Calculated properties

Compound & Space group & System & Method & Remark & Result \\
\hline
CaO$_{4}$Ru & I4$_{1}$/a & -0.5% (001) biaxial strain & HSE06 & - & lowest zone-center optical phonon frequency (negative if imaginary) 85.78 cm-1 \\
Be$_{2}$Cd$_{2}$S$_{3}$Se & Amm2 & pressure: 2.5 GPa & r2SCAN & - & lowest zone-center optical phonon frequency (negative if imaginary) 46.45 cm-1; ε$_{∞}$ (isotropic average) 5.592; orientationally averaged refractive index in the long-wavelength limit 2.365 \\
Al$_{3}$AsGaSb$_{3}$ & Amm2 & - & HSE06 & - & lowest zone-center optical phonon frequency (negative if imaginary) 52.73 cm-1 \\
CdMgSSe & P3m1 & - & PBEsol & - & lowest zone-center optical phonon frequency (negative if imaginary) 26.70 cm-1 \\
ilmenite-type O$_{3}$SnZn & R$\bar{3}$ & +3.6% axial strain along [0001] at fixed cross-section & rigid-ion Morse (force field) & - & lowest zone-center optical phonon frequency (negative if imaginary) 107.0 cm-1 \\
GeSnSr$_{4}$ & R$\bar{3}$m & - & LDA & - & lowest zone-center optical phonon frequency (negative if imaginary) 62.40 cm-1 \\
HfPd$_{3}$Zn$_{2}$ & P4/mmm & - & MACE-MPA-0 (machine-learned potential) & - & lowest zone-center optical phonon frequency (negative if imaginary) 60.28 cm-1 \\
HLiTe & Ama2 & - & r2SCAN+D4 & - & lowest zone-center optical phonon frequency (negative if imaginary) 57.96 cm-1; ε$_{∞}$ (isotropic average) 3.760; orientationally averaged refractive index in the long-wavelength limit 1.939 \\
Cs2TiSe3 & Cmcm & +2% biaxial strain in the (010) plane & r2SCAN & - & lowest zone-center optical phonon frequency (negative if imaginary) 31.92 cm-1 \\
CuPd & P4/mmm & using the AuCu cell parameters & N12 & - & lowest zone-center optical phonon frequency (negative if imaginary) 157.1 cm-1 \\
Li$_{2}$S$_{3}$SeTa$_{2}$ & P3m1 & +1.5% axial strain along [1$\bar{1}$00] at fixed cross-section & PBEsol & - & lowest zone-center optical phonon frequency (negative if imaginary) 43.59 cm-1; ε$_{∞}$ (isotropic average) 11.88; orientationally averaged refractive index in the long-wavelength limit 3.446 \\
TlBiSTe & R3m & - & r2SCAN & - & lowest zone-center optical phonon frequency (negative if imaginary) 39.79 cm-1 \\
InGe2 & C2/m & - & HSE06 & doubtful & lowest zone-center optical phonon frequency (negative if imaginary) 50.69 cm-1 \\
Au$_{2}$Ni & I4/mmm & - & r2SCAN & - & lowest zone-center optical phonon frequency (negative if imaginary) 82.66 cm-1 \\
Ag$_{2}$AsPSr$_{2}$ & P$\bar{6}$m2 & - & r2SCAN & - & lowest zone-center optical phonon frequency (negative if imaginary) 67.96 cm-1 \\
ZrGa2 & P6/mmm & - & LDA & - & lowest zone-center optical phonon frequency (negative if imaginary) 28.90 cm-1 \\
GeSi$_{2}$Ti$_{2}$V & Cmmm & - & HSE06 & - & lowest zone-center optical phonon frequency (negative if imaginary) 52.20 cm-1 \\
Au$_{5}$Ta & C2/m & - & PBEsol & - & lowest zone-center optical phonon frequency (negative if imaginary) 42.86 cm-1 \\
GaMnV & I4mm & -1.5% strain applied along the [001] axis & PBEsol & - & lowest zone-center optical phonon frequency (negative if imaginary) 186.3 cm-1 \\
BaF$_{6}$Sn & Fm$\bar{3}$m & +0.8% (001) biaxial strain & HSE06 & - & lowest zone-center optical phonon frequency (negative if imaginary) 31.80 cm-1 \\
SnBrI3 & P21 & at 4 GPa & r2SCAN+D3(BJ) & doubtful & lowest zone-center optical phonon frequency (negative if imaginary) 18.47 cm-1 \\
PbSi3CGe3 & Amm2 & - & PBEsol & - & lowest zone-center optical phonon frequency (negative if imaginary) 34.27 cm-1 \\
F$_{4}$Ge & I$\bar{4}$3m & pressure: 3 GPa & PBEsol+D3(BJ) & - & lowest zone-center optical phonon frequency (negative if imaginary) 127.9 cm-1 \\
AuIn$_{2}$Zr & P4/mmm & - & r2SCAN & - & lowest zone-center optical phonon frequency (negative if imaginary) 58.29 cm-1 \\